| Crystal | Space group | System | Theory | Remark | Surface energy [J/m²] |
|---|---|---|---|---|---|
| SnCuPdSc | F-43m | (110) slab, d<sub>slab</sub> = 9.1 Å | HSEsol | doubtful: it includes the strain energy of another functional's geometry | 1.46 |
| NbPtSi | Pnma | (110) surface, 6.6 Å film | MACE-MPA-0 (machine-learned potential) | - | 2.03 |
| Mo<sub>3</sub>CsS<sub>3</sub> | P6<sub>3</sub>/m | (0001) slab, d<sub>slab</sub> = 8.8 Å | HISS+SOC | doubtful: it includes the strain energy of another functional's geometry | 0.91 |
| Pb<sub>3</sub>Ba | R-3m | (0001) slab, d<sub>slab</sub> = 14.3 Å | PET-OMAD-S (machine-learned potential) | - | 0.34 |
| Ba<sub>2</sub>HgAsBi | Cmc2<sub>1</sub> | (100) slab, d<sub>slab</sub> = 9.5 Å | PET-OMat-S (machine-learned potential) | - | 0.45 |
| In<sub>4</sub>AuNi | P4/mmm | (101) slab, d<sub>slab</sub> = 3.7 Å | HSE12 | doubtful: it includes the strain energy of another functional's geometry | 0.74 |
| PdAuAg4 | C2/m | (100) surface, 4.3 Å film | HSE | doubtful: it includes the strain energy of another functional's geometry | 0.93 |
| SnRuLi<sub>2</sub>O<sub>6</sub> | Pnn2 | (100) slab, d<sub>slab</sub> = 7.4 Å | r²SCAN | - | 0.73 |